monoclinic Ga2O3 by r2SCAN -> shortest distance from Ga to another atom 1.840 Å